Task: estimate the DD-PBE0 on HSE06 geometries result for Be on Al's site next to Y on Al's site in wurtzite AlN (P63mc) (charge 0, spin 1/2, about C1 symmetry, nucleus: Y with 5 N at 2.13 to 2.87 Å, part of the defect, 2.19 Å from the atom with the most spin).
Answer: atomic spin population (Voronoi partitioning) 0.056 electrons

Q: What does PBEsol on HSE06 geometries give for the vacancy-Ga pair (V_C–Ga_Si) in 4H-SiC (P63mc) (4H polytype, charge 0, spin 1/2, on the hexagonal site of Si and the quasi-cubic site of C, about Cs symmetry, nucleus: Si with 4 C at 1.88 to 1.89 Å, 3.03 Å from the atom with the most spin, mean of 2 alike)?
A: The atomic spin population (Voronoi partitioning) is 0.019 electrons.